{"formula": "hydroxylated (101) surface of α-cristobalite SiO2, 4.9 OH nm⁻², all single silanols", "case": "reaction Hf-O-H* + TiCl4 → Hf-O-TiCl3* + HCl (next cycle's ligand exchange; following O-H* + HfCl4 → O-HfCl3* + HCl and then O-HfCl3* + H2O → O-HfCl2(OH)* + HCl and then O-HfCl2(OH)* + H2O → O-HfCl(OH)2* + HCl and then O-HfCl(OH)2* + H2O → O-Hf(OH)3* + HCl; the grafted Hf is bonded to one O and one OH of the surface), 1.63 nm² slab cell", "xc": "r²SCAN+rVV10", "remark": "other bonds change too", "Bader charge of the reacting O atom at the transition state [e]": -1.21, "Bader charge of the reacting H atom at the transition state [e]": 0.44, "Bader charge of the reacting Ti atom at the transition state [e]": 2.16, "Bader charge of the reacting Cl atom at the transition state [e]": -0.44}